First-principles data

Li₃SmBi₂ (space group #164)
functional: v2-sregTM
net spin moment: 0.90 μ_B/atom

HfZrCoAs (space group #11), (100)-oriented surface, 9.9 Å thick film
functional: PET-OMat-S (machine-learned potential)
specific surface energy: 1.32 J/m^2